At the GGA-PBEsol level, Hg2CaSr3Ge2 in #115 (remark: doubtful: the gap is so narrow that the bands may be crossed or inverted) shows a calculated band gap Eg of 0.03 eV.
At the r²SCAN level, RuNiSrGe2 in #119 (biaxially strained by -3% in the (001) plane) shows an electronic DOS in a window of about ±0.2 eV centered on the Fermi energy of 0.302 states/eV per atom, a total energy per atom referenced to zero strain of 18.29 meV/atom and a mean biaxial stress (tension positive) of -4.989 GPa.
According to SCAN+rVV10, AuPtRhSc in #47 has a ΔEf of -0.94 eV per atom.
At the r²SCAN+SOC level, Ni3Sn-type InTi3 shows an average volume per atom of 18.0 Å³ per atom.